Simulation summary

- BaBi3 (Pm-3m), (311) surface, 4.6 Å film: PBEsol surface energy 0.5 J/m2
- InAl7P4As4 (No. 6): mTASK computed widest gap near the Fermi level 2.641 eV, computed gap between filled and empty levels 2.641 eV
- CaRhP (100) (No. 109), 8.2 Å slab: HSE06 density of states within about 0.2 eV of the Fermi level 0.366 states/eV per atom
- Hf2Ge (I4/mcm), (100) surface, 13.1 Å film: optPBE-vdW density of states within about 0.2 eV of the Fermi level 0.697 states/eV per atom
- Ta2W3Si10 (C2/m), (001) surface, 10.2 Å film: mTASK density of states within about 0.2 eV of the Fermi level 0.292 states/eV per atom
- KNa2P (100) (No. 59), 14.7 Å slab: HSE12 (remark: doubtful: it includes the strain energy of another functional's geometry) surface energy 0.5 J/m2
- SrCoTeO5 (No. 15): r²SCAN largest spin moment on one atom 2.514 μB
- Mo2V2S7Se (P3m1), Cr substituting for Mo (site 1 of 2), 1 in 6: LDA density of states within about 0.4 eV of the Fermi level 0.429 states/eV per atom, net spin moment of the cell 0.000 μB, largest spin moment on one atom 0.000 μB
- CePd2Al2In6 (No. 12): r²SCAN energy of formation -0.4 eV/atom
- Mg5ZnO6 (No. 155), P-on-O substitution (site 1 of 3), site fraction 1/24: r2SCAN-L computed widest gap near the Fermi level 1.342 eV, computed gap between filled and empty levels 0.656 eV
- AgCu9 (P4/mmm): PBEsol energy of formation 0.0 eV/atom
- Tl2O (dithallium oxide) (No. 166), 2D sheet, layer count 4: LDA (remark: doubtful) hole mass (harmonic mean over directions) 0.172 m_e
- Cu2Ge3O8 (100) (No. 12), 9.6 Å slab: PBEsol (remark: not the ground state) ionization energy 6.3 eV
- Co2PtNiAl2 (No. 99): PBEsol bulk modulus 205 GPa
- HfSTe (P2/m): r2SCAN+rVV10 energy of formation -1.4 eV/atom
- Mg3WRh4 (I4/mmm): MACE-MPA-0 (machine-learned potential) lowest optical phonon at the zone centre (negative if imaginary) 62.01 cm⁻¹
- Mg4In2AsPN8 (No. 6): MS-B86bl mean electron mass 0.23 m_e
- monoclinic digallium trisulfide (No. 9): DD-RSH-CAM computed widest gap near the Fermi level 3.454 eV, computed gap between filled and empty levels 3.454 eV; vs measured: band gap 2.8 eV
- Pt2SeS2Te (No. 1): BEEF-vdW (remark: doubtful: it includes the strain energy of another functional's geometry) energy of mixing from Pt2Se3Te and Pt2S3Te in the Cm structure 12.00 meV/atom
- CsLiTlBi (R3m), (11-20) surface, 9.8 Å film: r²SCAN computed smallest direct gap 0.683 eV
- La3ScO6 (No. 148): PBEsol computed widest gap near the Fermi level 3.978 eV, computed gap between filled and empty levels 3.978 eV
- Pt4PdAu (110) (No. 123), 7.9 Å slab: PBEsol surface energy 2.0 J/m2
- Cd2ZnS2Te (No. 156): HISS computed widest gap near the Fermi level 0.877 eV, computed gap between filled and empty levels 0.877 eV
- NbWS4 (No. 10): RPA@r2SCAN energy of mixing from NbS2 and WS2 in the R-3m structure 7.863 meV/atom